## C10H8BrNO2S (P-1, triclinic)
DFT-LDA results
remark: doubtful
hole effective mass (harmonic mean over directions): 2.922 m_e